Task: estimate the PBEsol result for the band of the Hf-N stretch of N bonded to two C and Hf (mixed with the N-C stretch of CH3 bonded to N; one mode per cell) at the reacting site before the step (O)2Hf(NEtMe)2* + H2O → (O)2Hf(NEtMe)(OH)* + HNEtMe (earlier: Hf(NEtMe)4 binds at O-H and loses NEtMe as HNEtMe, then the grafted group loses NEtMe as HNEtMe to another O-H) on a-SiO2 (4.1 OH/nm²) (cell area 1.5 nm²) (remark: one small patch, and a learned potential made the glass).
Answer: mean length of the stretching bonds 2.027 Å

Q: What does r²SCAN+rVV10 give for the band of the Hf-O stretch of O bonded to Hf and three Mg (mixed with the Mg-O stretch of O bonded to Hf and three Mg; skeletal bend at Mg bonded to six O; one mode per cell) at the reacting site after the step O-H* + HfCl4 → O-HfCl3* + HCl on hydroxylated MgO(111), with 13.1 bridging OH per nm² (cell area 0.9 nm²) (remark: the product may have lower forms)?
A: The mean length of the stretching bonds is 1.930 Å, the Cartesian force constant between the bond's two atoms (along the bond) is 19.7 eV/Å² and the share of the named motion in the band is 33 %.

Task: estimate the rev-vdW-DF2 result for the band of the symmetric Mo-F stretch of F bonded to three Mo (one mode per cell) at the reacting site before the step F* + BF2* → BF3 (earlier: BF3 dissociates at its bond to F) on bare (110)-oriented Mo (cell area 1.1 nm²).
Answer: mean length of the stretching bonds 2.186 Å

Q: What does rev-vdW-DF2 give for the band of the Mo-Cl stretch of Cl bonded to Mo (one mode per cell) at the reacting site after the step MoO2Cl2 → MoO2Cl* + Cl* on bare (111)-oriented Pt (cell area 1.1 nm²) (remark: the product may have lower forms)?
A: The mean length of the stretching bonds is 2.262 Å.

Task: estimate the PBEsol result for the band of the Si-O stretch of O bonded to Hf and Si (mixed with the Si-O stretch of OH bonded to Si; one mode per cell) at the reacting site after the step O-H* + HfCl4 → O-HfCl3* + HCl on (0001) face of 4H-SiC with each surface silicon capped by a single OH group (cell area 1.0 nm²) (remark: an idealized termination; the product may have lower forms).
Answer: mean length of the stretching bonds 1.634 Å

Q: What does r²SCAN+rVV10 give for the band of the Ir-C stretch of CH3 bonded to Ir (one mode per cell) at the reacting site after the step GaMe3 → GaMe2* + Me* on bare (111)-oriented Ir (cell area 1.0 nm²) (remark: the product may have lower forms)?
A: The mean length of the stretching bonds is 2.121 Å and the Cartesian force constant between the bond's two atoms (along the bond) is 7.8 eV/Å².

Task: estimate the r²SCAN+rVV10 result for the band of the C-N stretch of N bonded to C and Mo (mixed with the symmetric Mo-N stretch of N bonded to C and Mo; the highest in wavenumber of 3 such; one mode per cell) at the reacting site after the step Si-H* + Mo(NtBu)2(NMe2)2 → Si-Mo(NtBu)2(NMe2)* + HNMe2 on hydrogen-terminated silicon (100)-(2×1) with one hydrogen atom at each end of every dimer (cell area 1.2 nm²) (remark: the product may have lower forms).
Answer: mean length of the stretching bonds 1.445 Å, Cartesian force constant between the bond's two atoms (along the bond) 15.1 eV/Å² and share of the named motion in the band 49 %

Task: estimate the rev-vdW-DF2 result for the band of the free N-H stretch of hydrogen-bonded NH2 bonded to Hf and Si (the higher in wavenumber of 2 such; one mode per cell) at the reacting site before the step N-H* + N-Hf(NH2)3* → (N)2Hf(NH2)2* + NH3 (earlier: HfCl4 binds at N-H and loses Cl as HCl, then NH3 replaces the grafted group's Cl with NH2, releasing HCl (three times)) on NH2/NH-terminated β-Si3N4(0001) (6.0 NH2 nm⁻², 6.0 NH nm⁻²) (cell area 1.5 nm²).
Answer: mean length of the stretching bonds 1.021 Å

Q: What does r²SCAN+rVV10 give for the band of the antisymmetric N-H stretch of weakly hydrogen-bonded NH2 bonded to Ga and Hf (one mode per cell) at the reacting site after the step N-H* + HfCl4 → N-HfCl3* + HCl on GaN(10-10) with 1 ML NH2 atop surface Ga and 1 ML H atop surface N (one per site) (cell area 1.0 nm²) (remark: the product may have lower forms)?
A: The mean length of the stretching bonds is 1.021 Å, the Cartesian force constant between the bond's two atoms (along the bond) is 39.1 eV/Å² and the hydrogen-bond length from H to N is 2.54 Å.

Q: What does PBEsol give for the band of the antisymmetric C-H stretch of CH3 bonded to In (4 modes per cell) at the reacting site after the step InMe3 → InMe2* + Me* on bare (111)-oriented Rh (cell area 1.0 nm²) (remark: the product may have lower forms)?
A: The mean length of the stretching bonds is 1.101 Å.

Q: What does rev-vdW-DF2 give for the band of the symmetric C-H stretch of CH3 bonded to C (3 modes per cell) at the reacting site before the step O-H* + O-SiH2(NHtBu)* → (O)2SiH2* + tBuNH2 (earlier: SiH2(NHtBu)2 binds at O-H and loses NHtBu as tBuNH2) on a-InGaZnO4 (6.9 OH/nm²) (cell area 1.2 nm²) (remark: one small patch, and a learned potential made the glass)?
A: The mean length of the stretching bonds is 1.104 Å.

Q: What does rev-vdW-DF2 give for the band of the Ti-O stretch of OH bonded to Ti (mixed with the bend of OH bonded to Ti; torsion of OH bonded to Ti; the higher in wavenumber of 2 such; 4 modes per cell) on hydroxylated anatase TiO2(001) with 4.7 terminal OH groups per nm² (cell area 1.3 nm²) (remark: the real surface's full reconstruction is left out)?
A: The mean length of the stretching bonds is 1.779 Å.

Q: What does rev-vdW-DF2 give for the band of the Hf-O stretch of O bonded to Hf and Si (one mode per cell) at the reacting site after the step O-H* + SiMe3Cl → O-SiMe3* + HCl on hydroxyl-terminated monoclinic HfO2(-111) with 2.3 terminal and 2.3 bridged OH per nm² (cell area 1.3 nm²) (remark: the product may have lower forms)?
A: The mean length of the stretching bonds is 2.013 Å.

Task: estimate the PBEsol result for the band of the O-H stretch of OH bonded to Hf and two Zr (one mode per cell) at the reacting site before the step O-HfCl3* + H2O → O-HfCl2(OH)* + HCl (earlier: HfCl4 binds at O-H and loses Cl as HCl) on hydroxylated m-ZrO2(-111) (4.5 μ-OH per nm²) (cell area 1.3 nm²).
Answer: mean length of the stretching bonds 0.978 Å

Task: estimate the rev-vdW-DF2 result for the band of the O-H stretch of hydrogen-bonded OH bonded to two Al (the higher in wavenumber of 2 such; one mode per cell) at the reacting site before the step O-H* + O-Hf(OH)3* → (O)2Hf(OH)2* + H2O (earlier: HfCl4 binds at O-H and loses Cl as HCl, then H2O replaces the grafted group's Cl with OH, releasing HCl (three times)) on hydroxylated α-Al2O3(0001) slab bearing 15.3 bridging OH per square nanometer of surface (cell area 1.4 nm²).
Answer: mean length of the stretching bonds 0.979 Å

Task: estimate the rev-vdW-DF2 result for the band of the Ga-O stretch of O bonded to Ga and Si (mixed with the Si-O stretch of O bonded to Ga and Si; one mode per cell) at the reacting site after the step O-H* + SiMe3(NMe2) → O-SiMe3* + HNMe2 on GaAs(110) with 1 ML OH atop surface Ga and 1 ML H atop surface As (one per site) (cell area 1.4 nm²) (remark: the product may have lower forms).
Answer: mean length of the stretching bonds 1.824 Å